Computed values

* trigonal CsRbPdSi₂ [P3m1]: vdW-DF-C09 elastic stiffness coefficient c13 2.53 GPa, elastic stiffness coefficient c33 157.4 GPa, elastic stiffness coefficient c44 0.81 GPa, ν_VRH 0.350
* C15 TaCo₂: MACE-MPA-0 (machine-learned potential) Voigt–Reuss–Hill shear modulus 78.39 GPa, Hill-averaged Young's modulus 212.2 GPa, elastic stiffness coefficient c11 333.5 GPa, elastic stiffness coefficient c12 195.1 GPa, elastic stiffness coefficient c44 85.19 GPa, ν_VRH 0.353